Simulation summary

(10-10)-oriented Nb6CN2 surface (P-31m), slab thickness = 4.6 Å
functional: HSE
density of states within about 0.2 eV of the Fermi level: 0.484 states/eV per atom

CaPd4P2 (calcium palladium phosphide) (P42/mnm), (001)-oriented surface, slab thickness = 9.2 Å
functional: GGA-PBEsol
surface energy: 1.43 J/m2

K2FeGeTe4 (I-42m), Sb_Fe, 1/4 substitution
functional: r²SCAN
net spin moment of the cell: 11 μB
largest spin moment on one atom: 3.450 μB

CoAsS (Pmn21)
functional: PBEsol+DMFT
largest lasting moment of a d shell in the paramagnet: 0.000 μB
largest instantaneous moment of a d shell: 1.326 μB